| crystal | symmetry | functional | result |
|---|---|---|---|
| RbErP2Se7 | C2, no. 5 | r2SCAN+rVV10 shifted to the HSE06 gap | static index of refraction (electronic only) 2.37; optical dielectric constant 5.63; n(589 nm) 2.59; long-wavelength refractive-index anisotropy 0.090; optical birefringence at 589 nm 0.200; absorption threshold for vertical transitions at α = 1 μm⁻¹ 2.41 eV |
| Sr2HIO6 | P1, no. 1 | DFT (r2SCAN) | energy offset between the first and second valence bands 0.13 eV |